Simulation summary

[scalar-relativistic MP2] neutral B atom interacting with a neutral Pd atom in vacuum, ΔE = E_pair − ΣE_atom, lowest electronic state identified (remark: not checked against measurements): interaction energy (0.4 Å apart) = 901.0 eV, interaction energy (0.45 Å apart) = 652.8 eV, interaction energy (0.5 Å apart) = 485.6 eV, interaction energy (0.6 Å apart) = 282.0 eV, interaction energy (0.8 Å apart) = 92.31 eV, interaction energy (0.9 Å apart) = 51.27 eV
[ωB97M-V//ωB97X-D3(BJ)] gas-phase dissociation Ti(vinyl)(OMe)3⁻ → Ti(OMe)3⁻ + C2H3 (remark: not checked against measurements): dissociation energy at 0 K = 3.26 eV
[PBEsol ΔSCF on HSE06 geometries] Al2O3 on Si(001) with an interfacial SiO2 layer, O atom (bonded to 2 Si at 1.59 to 1.62 Å with an angle of 128°; 2.4 Å into the amorphous SiO2 from the Si/SiO2 interface at the channel's upper face) in a stack (remark: atoms' shifts narrowly missed their lab check; one small model of the interface): core-level O 1s binding-energy shift (relative to the mean line inside the amorphous SiO2 on the channel's upper face) = -0.21 eV, initial-state part of the O 1s shift (relative to the mean line inside the amorphous SiO2 on the channel's upper face) = -0.18 eV, final-state (screening) part of the O 1s shift (relative to the mean line inside the amorphous SiO2 on the channel's upper face) = -0.03 eV
[BEEF-vdW on rev-vdW-DF2 geometries] bare Ir(111), ordered monolayer of the phosphonic acid C12H27O3P (R-PO(OH)2 → RPO3H* + ½ H2, R = dodecyl) (remark: this kind of calculation missed its lab check): packing density with the lowest energy per molecule (out of 3.93, 4.49 and 5.24) = 3.93 molecules/nm²
[r2SCAN+rVV10] a-AlOF, ligand transfer F* + HCl → Cl* + HF, which hands Cl to a top Al atom (originally bonded to 4 F and 2 O), surface unit cell of 1.39 nm² (remark: not checked against measurements; one site of one small amorphous model; the starting site has a lower form): adsorption energy before reaction (negative if bound) = -0.70 eV, reaction energy (from the separated reactants to the separated products) = 0.33 eV, reaction energy (from the separated reactants to the adsorbed products, before desorption) = -0.31 eV, desorption energy of the gaseous product = 0.64 eV
[DFT (r2SCAN)] rs-AlN doped with 6.25 cat.% Zn and compensated by V_N on 2.08% of the N sites, no applied stress, one SQS realization with cell contents Al45Zn3N47 (remark: the same calculation in r2SCAN+rVV10 missed its lab check): energy relative to the wurtzite phase = 327.6 meV per formula unit
[r2SCAN+rVV10] an adatom of W on free-standing monolayer WS2 (2H) under 2% biaxial compression (remark: the same atoms are lower as another defect; not checked against measurements): binding energy of the free neutral atom to the sheet (positive if bound) = 1.35 eV
[ωB97X-D3(BJ)] gaseous SiF3(OAc)⁻, doublet, anion of: (acetato)trifluorosilane: highest Hirshfeld spin population on one F atom = 0.01, Hirshfeld spin population on the acetato ligand = 0.95
[dielectric-dependent range-separated hybrid r2SCAN] CO substituting for Se in freestanding monolayer 2H-WSe2 (remark: such values missed their lab check): transition level above valence band (-1/-2) = 2.67 eV, transition level below conduction band (-1/-2) = -0.09 eV, transition level relative to the vacuum level (-1/-2) = -3.10 eV
[hybrid DFT (HSE06)] alpha-GaN, gallium self-interstitial, charge +2, spin 1/2, about C3v symmetry, nucleus: N with 4 Ga at 1.93 to 1.95 Å, 5.85 Å from the atom with the most spin, mean of 3 alike: isotropic ¹⁴N hyperfine coupling a = 3.16 MHz, axial ¹⁴N hyperfine coupling b (A∥ = a + 2b) = 0.38 MHz, net spin on the atom (in its Voronoi cell) = 0.008 electrons, net s spin on the atom (in its PAW sphere) = 0.001 electrons, net p spin on the atom (in its PAW sphere) = 0.005 electrons
[rev-vdW-DF2] reaction MoO2I2(g) + 3 BH3(g) → Mo(s) + BHI2(g) + 2 BH2OH(g) + H2(g) (remark: this method missed its lab check, putting depositions too far uphill): electronic reaction energy = -3.57 eV, reaction free energy with each gas at 1 bar (200 °C) = -3.29 eV, reaction free energy with each gas at 1 bar (300 °C) = -3.28 eV, reaction free energy with each gas at 1 bar (400 °C) = -3.26 eV
[rev-vdW-DF2] C2H2* dissociation to 2 CH* on the Si termination of Mo3Si(110): C-C distance in the transition state (breaking bond) = 2.16 Å, magnitude of the transition state's imaginary frequency (rigid slab) = 286 cm-1, net Bader charge on the adsorbate in the transition state = -1.87 e, zero-point correction to the forward barrier = -0.09 eV